Task: estimate the ωB97M(2)//PBE0-D3(BJ) result for the gas-phase reaction Ge(NEtMe)2 → GeH(NEtMe) + MeN=CHMe (remark: not checked against measurements).
Answer: reaction enthalpy at 298 K 124.1 kJ/mol

Task: estimate the DFT-r2SCAN result for oxygen vacancy in amorphous In–Ga–Zn–O (In:Ga:Zn = 1:4:1) (average over samples, Fermi energy at the conduction band bottom, with respect to ½O2) (remark: a learned potential made the glass; not checked against measurements).
Answer: formation energy at the most stable site (charge +2) 2.59 eV and formation energy at the most stable site (charge 0) 2.83 eV

Task: estimate the r2SCAN ΔSCF result for a Ti atom (bonded to 2 O at 1.92 to 2.00 Å and 4 N at 2.10 to 2.29 Å; 0.6 Å outside the electrode's outer plane) in a stack of amorphous ZrO2 between TiN(001) electrodes with 5.2 more O per nm² (remark: atoms' shifts narrowly missed their lab check; one small model of the interface).
Answer: core-level Ti 2p3/2 binding energy (from the Fermi level, calibrated to one measured line) 456.32 eV and core-level Ti 2p binding-energy shift (relative to the mean line inside the electrode) 1.23 eV

Q: What does r2SCAN+rVV10 give for an orthorhombic (Pca2_1) HfO2(001) ferroelectric capacitor with O-terminated IrO2(100) electrodes at zero bias (8 cation planes thick, rutile IrO2 strained to fit the film, abrupt single-domain model, polarization counted from cubic fluorite) (remark: not checked against measurements; the film became distorted at an interface)?
A: The mean out-of-plane polar cation-anion offset in the bulk is 0.29 Å.